Crystal  Symmetry  Case  Functional  Remark  Result
Hf<sub>2</sub>CN  #59  (010) face, 6.9 Å thin film  DFT-PBEsol  -  electronic DOS in a window of about ±0.2 eV centered on the Fermi energy 0.234 states/eV per atom
NbAl<sub>12</sub>  #204  (001) face, 11.4 Å thin film  optB88-vdW  -  electronic DOS in a window of about ±0.2 eV centered on the Fermi energy 0.418 states/eV per atom
platinum monogermanide (PtGe)  -  thin (010)-oriented layer, with a thickness of about 7 Å  WC  -  electronic DOS in a window of about ±0.2 eV centered on the Fermi energy 0.426 states/eV per atom
D022 titanium trialuminide  #139  (100) face, 9.5 Å thin film  DFT-PBE  -  electronic DOS in a window of about ±0.2 eV centered on the Fermi energy 0.703 states/eV per atom
WIrO<sub>4</sub>  #65  -  BLYP  -  electronic DOS in a window of about ±0.2 eV centered on the Fermi energy 0.282 states/eV per atom
Au<sub>2</sub>Al  -  thin (001)-oriented layer, about 9 Å thick, with mercury in place of the outermost gold  revPBE  -  electronic DOS in a window of about ±0.2 eV centered on the Fermi energy 0.387 states/eV per atom
TaNbC<sub>2</sub>  #187  -  DFT (LDA)  -  electronic DOS in a window of about ±0.2 eV centered on the Fermi energy 0.789 states/eV per atom; average band velocity magnitude at E<sub>F</sub> 3.482 10⁵ m/s
C54 titanium disilicide  -  (100) face, 3.6 Å thin film  DFT (r2SCAN)  -  electronic DOS in a window of about ±0.2 eV centered on the Fermi energy 0.518 states/eV per atom
NiZrP<sub>2</sub>  #129  (100) face, 3.6 Å thin film  AM05  -  electronic DOS in a window of about ±0.2 eV centered on the Fermi energy 0.481 states/eV per atom
MgCd  -  thin (110)-oriented layer, about 8 Å thick, with calcium in place of the outermost cadmium  DFT-PBEsol  -  electronic DOS in a window of about ±0.2 eV centered on the Fermi energy 0.498 states/eV per atom
BaPbSO<sub>6</sub>  #216  -  optB86b-vdW  -  electronic DOS in a window of about ±0.2 eV centered on the Fermi energy 1.320 states/eV per atom
C54 TiGe2  Fddd  (001) surface, 10.9 Å film  rev-vdW-DF2  -  electronic DOS in a window of about ±0.2 eV centered on the Fermi energy 0.765 states/eV per atom
Co<sub>3</sub>Al<sub>4</sub>  #12  (110) face, 10.9 Å thin film  WC  -  electronic DOS in a window of about ±0.2 eV centered on the Fermi energy 0.981 states/eV per atom
ruthenium (Ru)  -  thin (10-10)-oriented layer, about 7 Å thick, with nickel in place of the outermost ruthenium  DFT-PBE  -  electronic DOS in a window of about ±0.2 eV centered on the Fermi energy 1.391 states/eV per atom
In<sub>3</sub>Sr  #194  (0001) face, 7.5 Å thin film  DFT-PBE  doubtful  electronic DOS in a window of about ±0.2 eV centered on the Fermi energy 0.526 states/eV per atom
CdZnNF  #156  (11-20) face, 10.2 Å thin film  DFT-PBE  -  electronic DOS in a window of about ±0.2 eV centered on the Fermi energy 0.149 states/eV per atom
TaWN<sub>2</sub>  #187  -  rev-vdW-DF2  -  electronic DOS in a window of about ±0.2 eV centered on the Fermi energy 0.429 states/eV per atom; average band velocity magnitude at E<sub>F</sub> 5.345 10⁵ m/s
fcc copper  -  (111) face, 8.4 Å thin film  DFT (r2SCAN)  -  electronic DOS in a window of about ±0.2 eV centered on the Fermi energy 0.327 states/eV per atom
SnSi<sub>2</sub>CGe<sub>2</sub>  #44  (100) face, 5.4 Å thin film  DFT-PBE  -  electronic DOS in a window of about ±0.2 eV centered on the Fermi energy 0.315 states/eV per atom
BaPtSb  #187  (11-20) face, 11.3 Å thin film  DFT-PBEsol  -  electronic DOS in a window of about ±0.2 eV centered on the Fermi energy 0.642 states/eV per atom
Mg<sub>2</sub>Zn  #12  -  DFT-PBEsol  -  electronic DOS in a window of about ±0.2 eV centered on the Fermi energy 0.355 states/eV per atom
PtSn4  Ccce  -  DFT (r2SCAN)  -  electronic DOS in a window of about ±0.2 eV centered on the Fermi energy 0.273 states/eV per atom
rutile tungsten dioxide  #136  -  DFT (r2SCAN)  -  electronic DOS in a window of about ±0.2 eV centered on the Fermi energy 0.279 states/eV per atom
MgPb  #12  (100) face, 21.9 Å thin film  DFT (LDA)  doubtful  electronic DOS in a window of about ±0.2 eV centered on the Fermi energy 0.381 states/eV per atom
Fe5PtNi4  P4/mmm  -  DFT-PBEsol  -  electronic DOS in a window of about ±0.2 eV centered on the Fermi energy 0.652 states/eV per atom; spin polarisation in the vicinity of the Fermi level -44.23 %; Hill-averaged shear modulus G<sub>H</sub> 107.5 GPa; Young's modulus (Voigt–Reuss–Hill average) 277.4 GPa; c<sub>11</sub> 420.4 GPa; c<sub>12</sub> 73.38 GPa
CuPt  #123  (110) face, 7.8 Å thin film  DFT-PBEsol  doubtful  electronic DOS in a window of about ±0.2 eV centered on the Fermi energy 0.873 states/eV per atom
Sc<sub>2</sub>PtLi  #225  (110) face, 7.0 Å thin film  DFT-PBE  -  electronic DOS in a window of about ±0.2 eV centered on the Fermi energy 1.193 states/eV per atom
indium bismuthide (InBi)  #129  (100) face, 9.8 Å thin film  WC  doubtful  electronic DOS in a window of about ±0.2 eV centered on the Fermi energy 0.396 states/eV per atom
Au<sub>4</sub>Cu  #166  (10-11) face, 7.6 Å thin film  DFT (r2SCAN)  -  electronic DOS in a window of about ±0.2 eV centered on the Fermi energy 0.308 states/eV per atom
TiRh  #187  (11-20) face, 10.0 Å thin film  DFT-PBE  -  electronic DOS in a window of about ±0.2 eV centered on the Fermi energy 1.279 states/eV per atom
Pt<sub>2</sub>GeSi  #11  -  AM05  -  electronic DOS in a window of about ±0.2 eV centered on the Fermi energy 0.266 states/eV per atom
Co<sub>3</sub>Si<sub>2</sub>  #187  (11-20) face, 7.5 Å thin film  DFT (LDA)  -  electronic DOS in a window of about ±0.2 eV centered on the Fermi energy 1.079 states/eV per atom; spin polarisation in the vicinity of the Fermi level -25.61 %; maximum spin magnetic moment on a single atom 0.585 Bohr magnetons